Crystal & Space group & System & Method & Theoretical HOMO-LUMO gap [eV] \\
\hline
Mg3BN3 & P63/mmc & Er substituting for Mg (4-fold site), 1 in 24 & HSE06 & 0.000 \\